Computed values

Q: What does r²SCAN+rVV10 with HSE06 band edges give for R-3 CaSnO3(0001) on P63/mmc MoTe2(0001)?
A: The valence offset (film less substrate) is -0.389 eV and the conduction offset (film less substrate) is 3.21 eV.